Calculated properties

## bixbyite diindium trioxide, nitrogen–zinc defect pair (N_{O}–Zn_{In}), net charge +3, electron spin 1/2, host In site with 6 bonds to O averaging 2.19 Å, symmetry close to C1
DD-PBE0 on HSE06 geometries results
combined contribution of all indium atoms to the net spin magnetisation: 0.03 electrons
combined contribution of all nitrogen atoms to the net spin magnetisation: 0.59 electrons
combined contribution of all oxygen atoms to the net spin magnetisation: 0.36 electrons
combined contribution of all zinc atoms to the net spin magnetisation: 0.03 electrons